Simulation summary

## Ru (0001), bare, reaction Hf(MeCp)2Me(OMe) → C14H19HfO* + H* (by C-H scission; Hf(MeCp)2Me(OMe) = methoxo(methyl)bis(methylcyclopentadienyl)hafnium) at a full inhibitor layer of butanethiol (bound by BuSH → C4H9S* + ½ H2; 5.7 per nm²), supercell area of 1.57 nm²
rev-vdW-DF2//r2SCAN+rVV10 results
remark: not checked against measurements; a surface atom is drawn up, over an unknown barrier; from a constrained structure, not a true saddle; the inhibitors move aside, over an unknown barrier
apparent activation energy relative to the separated reactants: 6.42 eV
activation energy from the adsorbed state: 6.95 eV
change in transition-state energy due to the inhibitor (inhibited − uninhibited, most favorable site on each): 8.15 eV

## a-SiO2 (4.1 OH/nm²), reaction O-H* + Ru(PhEt)(Et-chd) → O-Ru(PhEt)(Et-chd·H)* (Ru(PhEt)(Et-chd) = (1-ethyl-1,4-cyclohexadiene)(ethylbenzene)ruthenium), supercell area of 1.45 nm²
ωB97M-V//r2SCAN+rVV10 results
remark: r2SCAN+rVV10 missed its lab check on barriers; a higher saddle may lie on the way; a lower path may exist; an approximate top, which may be no true saddle; one patch of a glass that a learned potential made; the slab has a lower form
apparent activation energy relative to the separated reactants: -0.93 eV

## amorphous Si3N4 with 4.3 NH2 and 4.3 NH per 100 Å² of surface, reaction [C5H7O2]* + Hf(MeCp)2Me2 → Me* + [C5H7O2]Hf(MeCp)2Me (Hf(MeCp)2Me2 = dimethylbis(methylcyclopentadienyl)hafnium) at a full inhibitor layer of acetylacetone (enol) (bound by Hacac + NH2* → C5H7O2* + NH3; 3.4 per nm²), less one molecule per cell,, supercell area of 1.16 nm²
r2SCAN+rVV10 results
remark: not checked against measurements; from a constrained structure, not a true saddle; its edge-sharing tetrahedra may be unusually reactive; one patch of a glass that a learned potential made; the slab has a lower form
apparent activation energy relative to the separated reactants: 3.25 eV
activation energy from the adsorbed state: 4.15 eV

## W (110), bare, reaction HfCp(NMe2)3 → C11H22HfN3* + H* (by C-H scission; HfCp(NMe2)3 = (cyclopentadienyl)tris(dimethylamido)hafnium) at a full inhibitor layer of benzotriazole (bound by benzotriazole → C6H5N3*; 2.0 per nm²), supercell area of 1.48 nm²
r2SCAN+rVV10 results
remark: not checked against measurements; an unconfirmed saddle
apparent activation energy relative to the separated reactants: -0.06 eV
activation energy from the adsorbed state: 1.19 eV
change in transition-state energy due to the inhibitor (inhibited − uninhibited, most favorable site on each): 3.15 eV

## amorphous Al2O3 with 7.2 OH per nm², reaction MoCl5 → MoCl5* (between the inhibitors) at a full inhibitor layer of bis(dimethylamino)dimethylsilane (bound by SiMe2(NMe2)2 + H* → SiC4H12N* + C2H7N; 1.8 per nm²), 1.11 nm² cell
optB88-vdW//r2SCAN+rVV10 results
remark: not checked against measurements; one patch of a glass that a learned potential made; the slab has a lower form; the top may be a constrained point on the way into the layer
apparent activation energy relative to the separated reactants: -0.63 eV
activation energy from the adsorbed state: 0.21 eV